Formula, Symmetry, Theory, Remark, net spin moment [Bohr magnetons per atom]
ordered Y2Mg0.5Cd0.5Ge2, "P4/mbm, no. 127", r2SCAN, -, 0.00
Ag2MgGeO4, "Pc, no. 7", r2SCAN, -, 0.00
Ag6InSb, "Pmm2, no. 25", r2SCAN, -, 0.00
Mg3Ga, "Pm-3m, no. 221", r2SCAN, -, 0.00
Cu16Zn7CrSn8S32, "C2, no. 5", HSEsol, the magnetic order is undecided, 0.06
Sc2OsSn, "P4/mmm, no. 123", r2SCAN+rVV10, -, 0.00
TlCu7In8S16, "I-4, no. 82", r2SCANh, -, 0.00
CaHg7Zn8S16, "P1, no. 1", r2SCANh, -, 0.00
Hf6CN2, "P-31m, no. 162", r2SCAN, -, 0.00
ordered GeSe0.25S0.75, "P-1, no. 2", r2SCAN+rVV10, -, 0.00
Y7HgMn8Te8O48, "P1, no. 1", r2SCAN+U, the magnetic order is undecided, 0.01
AgHg2InSe4, "Cm, no. 8", r2SCAN+rVV10, -, 0.00
CaSn3S4, "Pm, no. 6", r2SCAN+rVV10, -, 0.00
Bi3Te4, "R-3m, no. 166", rev-vdW-DF2, -, 0.00
AlCrW2O8, "P2/c, no. 13", r2SCAN+U, -, 0.00
Mn2Co3Si, P63/mmc, r2SCAN, -, 2.07
LiAc2Ge3, "Fmmm, no. 69", r2SCAN+rVV10, -, 0.00
NiPdSi, "P-62m, no. 189", PBEsol, -, 0.00
MgCdGa, Pnma, r2SCAN+rVV10, -, 0.00
Li2SmAu3, P63/mmc, r2SCAN, 4f moments left out, 0.00
In3Se4, "R-3m, no. 166", r2SCAN+rVV10, -, 0.00
AlHf3N4, "Pm-3m, no. 221", r2SCAN+rVV10, -, 0.00
Ta2NbS6, "C2/m, no. 12", r2SCAN+D4, the magnetic order is undecided, 0.00
ceria (CeO2), "Fm-3m, no. 225", r2SCAN, -, 0.00